single layer of WSe2, one impact of a neutral 25 eV Kr atom, normal incidence, impact line 0.51 Å from a top Se atom and 1.48 Å from a W atom 1.7 Å below the top, slab at 0 K | r²SCAN molecular dynamics (remark: one trajectory, not a mean) | maximum depth d_max of Kr below the topmost host atom (negative above it) -1.13 Å | nearest approach of the impinging particle to any selenium atom 1.80 Å | nearest approach of the impinging particle to any tungsten atom 3.07 Å | peak recoil kinetic energy of any single Se atom in the slab 10.92 eV | peak recoil kinetic energy of any single W atom in the slab 6.04 eV